DFT results

PBEsol+DMFT run on NbWSe5 (P21/m) finished: largest lasting moment of a d shell in the paramagnet = 0.122 μB, largest instantaneous moment of a d shell = 1.684 μB, mass enhancement of the quasiparticles = 1.076